ωB97X-D3(BJ) predicts that the proton-transfer transition state of the gas-phase ligand exchange Al(C2H5)3 + CH3C(O)OH → Al(CH3C(O)O)(C2H5)2 + C2H6 (singlet path) has a r_H–C (forming bond) of 1.50 Å and a MBO(H···C) for the bond being formed of 0.33. HSE06 predicts that Zn_Al in AlN (charge 0, spin 1/2, about C3v symmetry, nucleus: Al with 4 N at 1.89 to 1.90 Å, 4.91 Å from the atom with the most spin, mean of 3 alike) (remark: the isotropic part lacks core polarization) has an a_iso(²⁷Al) of 0.83 MHz and a ²⁷Al anisotropic hyperfine constant b (A∥ = a + 2b) of 1.02 MHz. LAK on r²SCAN geometries gives a Ga atom (bonded to 5 O; 3.97 Å from the defect) at an O vacancy holding two H (charge +2; as one H on metal and a hydroxyl; the missing O was bonded to 2 Ga and 1 Zn; nearest metals Ga at 1.5 Å, Zn at 2.4 Å, Ga at 2.5 Å, Zn at 3.1 Å and Zn at 3.3 Å) in amorphous Ga-Zn-O with Ga:Zn = 1:1 (remark: such values missed their lab check; a learned potential made the glass) a ⁷¹Ga NMR quadrupolar coupling parameter C_Q of 22.2 MHz. r²SCAN on r²SCAN+rVV10 geometries predicts that an S atom (in C2H5S; bonded to C, and to 2 Zr of the surface) of reacted EtSH (split into C2H5S (on Zr) and H (on O)) on bare (001) surface of monoclinic ZrO2 (coverage 0.93 per nm²) (remark: the surface is metastable, as it has a lower form; other products may be lower) has a Bader charge on S in the ground state of -0.64 e, an atoms-in-molecules (AIM) charge on S with the core vacancy present and its charge counted of -0.38 e and a gain in QTAIM electron population of the adsorbate due to the core hole (exaggerates the charge transfer) of 0.34. LAK on r²SCAN geometries gives a Ga atom (bonded to 4 O; 3.02 Å from the defect) at an O vacancy (charge +2; the missing O was bonded to 3 Ga; nearest metals Ga at 2.1 Å, Ga at 2.1 Å, Ga at 2.6 Å, Ga at 2.8 Å and Zn at 2.9 Å) in amorphous Ga-Zn-O with Ga:Zn = 2:1 (remark: such values missed their lab check; a learned potential made the glass) a ⁷¹Ga NMR quadrupolar coupling parameter C_Q of 5.6 MHz. PBEsol predicts that the band of the Si-O stretch of O bonded to Mo and Si (one mode per cell) at the reacting site after the step MoO2Cl2 → MoO2Cl* + Cl* on bare Si(100), with buckled dimers (p(2×2)) (1.2 nm² cell) (remark: the product may have lower forms) has an avg. bond length (stretching bonds) of 1.689 Å. PBEsol on HSE06 geometries predicts that the mean line of the regular O atoms inside the amorphous SiO2 on the channel's upper face in a stack of HfO2/SiO2/Si0.5Ge0.5(001) (channel strained to Si) (remark: one small model of the interface; the alloy is an ordered stand-in) has a standard deviation of the initial-state O 1s core-level shift across atoms of 0.16 eV. transition-state theory on rev-vdW-DF2//r²SCAN+rVV10 gives the etch step (*N)3SiF + HF(g) + HF(g) → (*N)2SiF2 + *NH + HF(g) (HF breaking the Si-N back bond, with a second HF as the proton's relay) on amorphous Si3N4 surface terminated with 4.3 NH2 and 4.3 NH per nm² (at the Si that starts bonded to F at 1.60, N at 1.73, N at 1.76 and N at 1.78 Å, whose 1.78 Å bond breaks, 1.16 nm² cell) (remark: r2SCAN+rVV10 missed its lab check on barriers; a higher saddle may lie on the way; a proton is already shared or passed in the adsorbed state; its edge-sharing tetrahedra may be unusually reactive; one patch of a glass that a learned potential made; one site of one small amorphous model; the surface is metastable, as it has a lower form) a log10(k/s⁻¹) for barrier crossing from the adsorbed state at 25 °C of 0.0, a log10(k/s⁻¹) for barrier crossing from the adsorbed state at 250 °C of 5.5 and a log10(k/s⁻¹) for barrier crossing from the adsorbed state at 600 °C of 8.4. r2SCAN predicts that a Ga atom (bonded to 4 O; 3.30 Å from the defect) at interstitial H (charge +1; as a hydroxyl; nearest metals Ga at 2.4 Å, Zn at 2.5 Å, Ga at 3.1 Å, Ga at 3.2 Å and Ga at 3.3 Å) in amorphous In-Ga-Zn-O (In:Ga:Zn = 1:4:1) (remark: not checked against measurements; a learned potential made the glass; includes a lasting rearrangement of the glass; without the cell's charged background, about 0.2 eV higher per unit of positive charge; with the core hole its sign may differ) has an initial-state contribution to the Ga 1s binding energy shift from the average over Ga atoms in the defect-free film of 0.30 eV and an initial-state contribution to the Ga 1s binding energy shift, referenced to the same atom with no defect present of 0.06 eV. r2SCAN gives a Zn atom (bonded to 4 O; 3.26 Å from the defect) at an O vacancy (charge 0; the missing O was bonded to 4 Zn; nearest metals Zn at 1.5 Å, Zn at 1.8 Å, Zn at 1.9 Å, Zn at 2.5 Å and Zn at 3.3 Å) in amorphous Ga-Zn-O with Ga:Zn = 1:5 (remark: not checked against measurements; a learned potential made the glass; with the core hole its sign may differ) an initial-state contribution to the Zn 1s binding energy shift from the average over Zn atoms in the defect-free film of 0.20 eV and an initial-state contribution to the Zn 1s binding energy shift, referenced to the same atom with no defect present of 0.04 eV. r²SCAN on r²SCAN+rVV10 geometries predicts that a surface Ti atom (bonded to 5 O, and to O of the adsorbate; 0.7 Å below the adsorbate-free surface's top heavy atom) beside intact adsorbed H2O2 on pristine (101) facet of anatase TiO2 (coverage 0.86 per nm²) has a Bader charge on Ti in the ground state of 2.30 e and an atoms-in-molecules (AIM) charge on Ti with the core vacancy present and its charge counted of 2.10 e. r2SCAN gives interstitial Be at the As core of the 90° Shockley partial in GaAs (space group F-43m) (Burgers vector 1/6⟨112⟩, line along ⟨110⟩, glide plane (111), core structure: glide set, with the double-period reconstruction, one defect per 16.0 Å of line) (remark: this method missed its lab check in Si) a dislocation binding energy of the defect with charge 0, positive if attractive of 1.81 eV. HSE06 gives Be_Ga in monoclinic Ga2O3 (charge +1, spin 1, on the Ga site with 4 O at a mean 1.84 Å, about C1 symmetry, nucleus: Ga with 4 O at 1.81 to 1.93 Å, 3.37 Å from the atom with the most spin) (remark: a lower, rearranged state exists) a ⁶⁹Ga quadrupolar coupling constant C_Q of 30.9 MHz, a η_Q of 0.89, a local spin population from Voronoi analysis of -0.007 electrons, a PAW-sphere s spin population of the atom of -0.004 electrons, an integrated p spin density inside the atomic PAW sphere of -0.009 electrons and a d-orbital spin population in the atom's PAW sphere of 0.003 electrons. HSE06 ΔSCF on r²SCAN+rVV10 geometries predicts that an N atom (bonded to 2 C and Hf, and to Al of the surface) of intact adsorbed Hf(NEtMe)4 on amorphous Al2O3 surface with OH at an areal density of 7.2 nm⁻² (coverage 0.45 per nm²) (remark: not checked against measurements; one small patch, and a learned potential made the glass; the surface is metastable, as it has a lower form; at best metastable, as a reacted form is lower) has a XPS chemical shift of N 1s referenced to N bonded to 2 C and one Hf in TEMAHf vapor of 0.61 eV. HSE06 on r²SCAN geometries gives an In atom (neighbours O at 2.05, 2.08, 2.09, 2.26 and 2.45 Å; nearest metal Zn at 2.92 Å; 6.3 Å from the defect) at an O vacancy holding one H (charge 0; as H on metal; the missing O was bonded to 2 In and 1 Ga; nearest metals Ga at 1.7 Å, In at 2.0 Å, In at 2.4 Å, Ga at 3.3 Å and Zn at 3.4 Å) in amorphous InGaZnO4 (cooled at 3 K/ps) (remark: a learned potential made the glass; it may ionize in a larger cell; this form is never the stable one in HSE06) an integrated s spin density within the atom's PAW sphere of 0.009 electrons, a p component of the local spin magnetization in the PAW sphere of 0.004 electrons and a d-orbital spin population in the atom's PAW sphere of 0.001 electrons. HSE06-D3(BJ) on r²SCAN+rVV10 geometries predicts that a parallel bilayer of MgCl2 on GaS in AbbA CaB stacking (sites lettered from the bottom, anions in capitals, strained to a common lattice) (remark: not checked against measurements) has a dipole potential step (upper vacuum relative to lower vacuum) of 79.0 mV.